Calculated properties

V<sub>2</sub>AlZn<sub>5</sub> (C222, no. 21)
functional: MACE-MPA-0 (machine-learned potential)
remark: doubtful: the cell and its end members may not have kept one structure
ΔE<sub>mix</sub> vs. I4/mmm VAl<sub>3</sub> and I4/mmm VZn<sub>3</sub>: -19.13 meV/atom